DFT results

A Fe-for-B substitution (Fe_B) (site 2 of 4) in beta-B3Si (1 out of 48) was studied in DFT-PBEsol (remark: doubtful: the cell isn't fully relaxed), where its net spin magnetic moment per cell equals 1 Bohr magnetons and its largest on-site spin moment equals 0.609 Bohr magnetons.

In experiments on Cu3SbSe4 (I-42m), a = 5.645 Å (famatinite). permingeatite (Cu3SbSe4) was studied in DFT (r2SCAN), where its length of lattice vector a equals 5.664 Å and its lattice parameter c equals 11.29 Å.

a (100)-oriented Pt2PdB surface in Cmcm (d_slab = 8.4 Å) was studied in hybrid DFT (HSE06), where its DOS near EF (about ±0.2 eV) equals 0.397 states/eV per atom.

Ta4MoSi3C8 in P3m1 was studied in vdW-DF3-opt1, where its DOS near EF (about ±0.4 eV) equals 0.430 states/eV per atom.

Within HISS, the (110) surface of K2GeF6 in Fm-3m (8.7 Å film) is found to have an E_vac − E_VBM of 11.1 eV.

Within mBJ, SrPb5Te6 in P-31m is found to have a calculated Eg of 0.6 eV.

Within DFT (r2SCAN), In2GaBSb4 in Pm is found to have a ρ of 5.702 g/cm3, a mean distance to the closest neighbouring atom of 2.533 Å, a B–neighbour distance averaged over the 4 closest atoms of 2.423 Å and a Ga–neighbour distance averaged over the 4 closest atoms of 2.721 Å.

Within DFT-PBEsol, a (100)-oriented B19 MoRh surface in Pmma (d_slab = 6.6 Å) is found to have a DOS near EF (about ±0.2 eV) of 1.115 states/eV per atom.